DFT results

TaHf<sub>2</sub>Se<sub>4</sub>Te<sub>2</sub> (space group P3m1), neutral Ta vacancy (V<sub>Ta</sub>), 36-atom supercell, elemental reference states; HSE06+D3(BJ) (remark: doubtful: it includes the strain energy of another functional's geometry); defect formation energy: 2.10 eV
VLi<sub>3</sub>S<sub>3</sub>Se (space group R3m); r2SCAN; median optical transition energy E<sub>med</sub>: 5.005 eV